Computed values

## La2PtSi2 (space group C2/m)
r2SCAN meta-GGA results
zz component of the Pt electric-field-gradient tensor in its principal axis system: 9.05 ×10²¹ V/m²
quadrupole asymmetry parameter for platinum: 0.97

## Ca2CuAu2 (space group Immm)
r2SCAN meta-GGA results
zz component of the Au electric-field-gradient tensor in its principal axis system: 29.9 ×10²¹ V/m²
quadrupole asymmetry parameter for gold: 0.20
Au quadrupolar coupling magnitude: 395 MHz
highest Au NQR frequency: 199 MHz

## film of rhodium ditelluride on 3C-SiC(001)
r2SCAN with HSE06 band edges results
remark: this method failed its lab check
φBn: 0.20 eV
φBp: 2.02 eV

## rhombohedral LaAlO3 (space group R-3c), aluminum vacancy neighboring nitrogen at the oxygen position
HSE06 hybrid DFT results
remark: N_O–v_Al(+5) may not be converged; shallow levels aren't counted
most positive stable charge state: 5 e

## Ba5Sb2OSe (space group P4/mmm)
HSE06 with spin–orbit coupling results
undoped thermopower at 600 K with ∇T along a: 26 μV K⁻¹
undoped thermopower at 900 K with ∇T along a: -4 μV K⁻¹
intrinsic Scc(600 K): -704 μV K⁻¹
intrinsic Scc(900 K): -458 μV K⁻¹

## CaNiIrP2 (space group I-4m2), 193Ir nuclear gamma resonance (NGR) spectrum
r2SCAN meta-GGA results
Ir quadrupole splitting: -0.89 mm/s
zz component of the Ir electric-field-gradient tensor in its principal axis system: -5.79 ×10²¹ V/m²
quadrupole asymmetry parameter for iridium: 0.00

## Y2CoSb (space group P21/m)
r2SCAN meta-GGA results
Curie–Weiss temperature: 190 K

## HfMnIr2 (space group Pmmm)
r2SCAN meta-GGA results
zz component of the Hf electric-field-gradient tensor in its principal axis system: -6.64 ×10²¹ V/m²
quadrupole asymmetry parameter for hafnium: 0.28
Hf quadrupolar coupling magnitude: 541 MHz
highest Hf NQR frequency: 115 MHz
quadrupole asymmetry parameter for manganese: 0.12

## Hf6PtAl2 (space group P-62m)
r2SCAN meta-GGA results
zz component of the Pt electric-field-gradient tensor in its principal axis system: 52.1 ×10²¹ V/m²
quadrupole asymmetry parameter for platinum: 0.00

## La2P4O13 (space group C2/c), at 300 K
r2SCAN meta-GGA results
four-phonon scattering as a percentage of all scattering of heat-carrying phonons: 6
percentage contribution of tunneling to thermal conductivity: 14

## Mg2SiO4 (space group P-3m1), silicon antisite on the magnesium site, 3f position, fractional coordinates 0.5, 0, 0.5, optimal growth conditions for forming this defect
r2SCAN with HSE06 band edges results
ΔEf(q = +2) with the Fermi energy at the VBM: -5.48 eV
ΔEf(q = 0) with the Fermi energy at the VBM: 5.27 eV

## CaTi4O9 (space group P4/n)
r2SCAN meta-GGA results
298 K rms displacement ⟨u_c²⟩^(1/2) of calcium atoms: 0.093 Å
rms displacement of Ca perpendicular to c at 298 K: 0.082 Å
298 K rms displacement ⟨u_c²⟩^(1/2) of titanium atoms: 0.092 Å
rms displacement of Ti perpendicular to c at 298 K: 0.064 Å
298 K rms displacement ⟨u_c²⟩^(1/2) of oxygen atoms: 0.101 Å
rms displacement of O perpendicular to c at 298 K: 0.089 Å

## bismuth(0001)/ruthenium diboride (110)
r2SCAN+rVV10 results
Wad (capped at 2γ_metal): 0.70 J/m²

## bismuth oxyiodide monolayer/aluminum(110)
r2SCAN+rVV10 with HSE06 band edges results
remark: this method failed a lab check: a barrier's change between two contacts, against spectra
φBn: -0.661 eV

## HfNiRhPd (space group Pmmm)
r2SCAN with spin–orbit coupling results
magnetic anisotropy energy density: 0.11 MJ/m³
anisotropy energy E_ani: 0.041 meV per magnetic atom

## calcium magnesium nitride (0001) grown on CaAgAs(0001)
r2SCAN+rVV10 with HSE06 band edges results
remark: this method missed its lab check
conduction band lineup (CaMg2N2 measured from CaAgAs): 1.31 eV

## chalcopyrite LiAlTe2
r2SCAN+rVV10 and r2SCAN results
m* (hole polaron): 0.69 m0

## Ni2Ir (space group Cmcm)
r2SCAN meta-GGA results
Dsw: 452 meV Å²
exchange stiffness A: 9.9 pJ/m

## CuI2Br4 (space group P1)
r2SCAN+rVV10 shifted to the HSE06 gap results
α_direct at λ = 589 nm: 33 per μm

## Ba2AcIrO6 (space group C2/m), 193Ir nuclear gamma resonance (NGR) spectrum
r2SCAN meta-GGA results
Ir quadrupole splitting: 3.95 mm/s
zz component of the Ir electric-field-gradient tensor in its principal axis system: 25.6 ×10²¹ V/m²
quadrupole asymmetry parameter for iridium: 0.03

## Zn4P6ON12 (space group I-43m), Zn on N's site, in equilibrium with the phases into which the crystal would decompose
r2SCAN with HSE06 band edges results
remark: further charges may be stable
ΔEf(q = +2) with the Fermi energy at the VBM: 0.45 eV

## Sc2Fe3Al (space group P63/mmc)
r2SCAN with spin–orbit coupling results
μ_orb of Fe (spins ∥ c): 0.050 μ_B
orbital contribution to the Fe magnetic moment with spins oriented along the a axis: 0.046 μ_B

## Ti4CuAuN2 (space group P-6m2)
r2SCAN meta-GGA results
zz component of the Au electric-field-gradient tensor in its principal axis system: -34.6 ×10²¹ V/m²
quadrupole asymmetry parameter for gold: 0.00

## SrIrIn3Ga (space group Pmma), 193Ir nuclear gamma resonance (NGR) spectrum
r2SCAN meta-GGA results
Ir quadrupole splitting: -0.51 mm/s
zz component of the Ir electric-field-gradient tensor in its principal axis system: -2.99 ×10²¹ V/m²
quadrupole asymmetry parameter for iridium: 0.81